Simulation summary

- monoclinic In3Tb2PmTe6 (C2/m, No. 12): r2SCAN+rVV10 closest Tb–Te contact distance 3.09 Å, closest Pm–Te contact distance 3.14 Å, closest In–Te contact distance 3.35 Å
- monoclinic CoGeOS (P21/m, No. 11): r2SCAN+rVV10 closest Ge–O contact distance 2.02 Å, closest Co–S contact distance 2.24 Å
- orthorhombic RbAgH2F4 (I222, No. 23): DFT (r2SCAN) closest H–F contact distance 1.14 Å, closest Ag–F contact distance 2.38 Å, closest Rb–F contact distance 2.83 Å
- orthorhombic PtCo3 (Imm2, No. 44): DFT (r2SCAN) NN Co–Co separation 2.51 Å, closest Co–Pt contact distance 2.54 Å